DFT results

Calculations on SnSi3 (Fmm2) (+2% uniaxial strain along [001]) with PBEsol (remark: without LO-TO splitting) yield a highest Γ-point phonon frequency of 472 cm-1.

Calculations on Hf2N (P42/mnm) with PBEsol (remark: without LO-TO splitting) yield a highest Γ-point phonon frequency of 576 cm-1.

With LDA, we obtain for trigonal In3NP2 (P3m1) (remark: without LO-TO splitting) a highest Γ-point phonon frequency of 507 cm-1.

Calculations on tetragonal LaFeAl2O6 (I-42m) with CHGNet 0.3.0 (machine-learned potential) (remark: not the ground state; without LO-TO splitting) yield a highest Γ-point phonon frequency of 728 cm-1.

With PBE, we obtain for orthorhombic ZnCu (Pmma) (remark: without LO-TO splitting) a highest Γ-point phonon frequency of 221 cm-1.

Calculations on In2PSb (P3m1) with PBEsol (remark: without LO-TO splitting) yield a highest Γ-point phonon frequency of 292 cm-1.

With MACE-MPA-0 (machine-learned potential), we obtain for tetragonal Ba2NbZrO6 (P4/mmm) (remark: without LO-TO splitting) a highest Γ-point phonon frequency of 586 cm-1.

With SevenNet-l3i5 (machine-learned potential), we obtain for hcp Al (P63/mmc) (-0.8% biaxial strain in the (0001) plane) (remark: without LO-TO splitting) a highest Γ-point phonon frequency of 256 cm-1.